r2SCAN with HSE06 band edges gives a Ho_Li center in Li6Ho(BO3)3 (P2_1/c, monoclinic) (Wyckoff position 4e at (0.43, 0.0, 0.32)) (remark: further charges may be stable) a ZPL energy for hole capture by the +1 charge state of 5.04 eV, a relaxation energy E_rel (hole capture, initial charge +1) of 1.95 eV, an average phonon energy for hole capture in charge state +1 of 84 meV, a classical activation energy for non-radiative capture of a hole by the defect with charge +1 of 1.23 eV, a photoluminescence peak energy for radiative recombination of a valence-band hole with the defect in charge state +1 of 3.10 eV and an emission FWHM at 300 K for hole capture in charge state +1 of 0.99 eV.
r2SCAN+U gives columbite-(Fe) (ferrous niobate) a formation energy per atom of -2.72 eV atom⁻¹.
DFT-HSE06 predicts that Li_Zn-Li_Zn in indium gallium zinc oxide (P2/m, monoclinic) (ordered alloy structure) (remark: the host may rearrange around Li_Zn–Li_Zn(+1); a lower state of Li_Zn–Li_Zn(+1) may be missing; the host may rearrange around Li_Zn–Li_Zn(0)) has an E(+/0) - E_VBM of 0.39 eV and an E_CBM - E(+/0) of 2.59 eV.
DFT-r2SCAN predicts that the ZnB9N(10-11) surface (R-3m, rhombohedral) (3 B termination above B) has an isotropic part of the surface stress tensor (positive for tension) of -0.2 N/m.
DFT-HSE06 predicts that a disordered solid solution of HgSTe (Te content 38.1%) (P3_221, trigonal) has an E_c(M) − E_VBM of 1.95 eV.
r2SCAN+rVV10 predicts that the Bi3Te4(10-11) surface (R-3m, rhombohedral) (Te termination above Bi, Te and Bi) has an isotropic part of the surface stress tensor (positive for tension) of 0.7 N/m.
DFT-r2SCAN gives the (110) surface of U2O2Cl5 (Cmmm) (ending in Cl over UO) an isotropic part of the surface stress tensor (positive for tension) of -0.7 N/m.
r2SCAN+rVV10 with HSE06 band edges gives a Hg_Cu center in stannite Cu2HgSiTe4 (in the growth environment that most promotes this defect) a defect formation enthalpy with the Fermi energy at midgap of 0.50 eV.